DFT results

Q: What does HSE06 give for Al1 In1 Ti2 in #123?
A: The bulk modulus B is 115 GPa.

Task: estimate the EAM (force field) result for Ta7 W5 in #65.
Answer: bulk modulus B 234 GPa

Q: What does PBEsol give for Cd1 Cr1 O10 Si4 in #130?
A: The bulk modulus B is 116 GPa.

Q: What does PBEsol give for Ru2CoAl3 in P4/mmm?
A: The bulk modulus B is 209 GPa.

Q: What does PET-MAD-S 1.6 (machine-learned potential) give for Y4TiN5 in I4/m?
A: The bulk modulus B is 162 GPa.

Q: What does r2SCAN give for Al2 Ga2 P3 Sb1 in #8?
A: The bulk modulus B is 78 GPa.

Task: estimate the MACE-MPA-0 (machine-learned potential) result for Ga3 Ru2 Ti3 in #189.
Answer: bulk modulus B 128 GPa

Q: What does PBEsol give for Cu1 Sb3 Ti2 in #115 (on the lattice of CuTa2Sb3)?
A: The bulk modulus B is 103 GPa.